{"formula": "Tl2HgNpI6 (thallium mercury neptunium iodide)", "sg": "R3", "xc": "r2SCAN+rVV10", "calculated smallest direct gap [eV]": 0.97, "calculated SOC-corrected band gap [eV]": 0.83}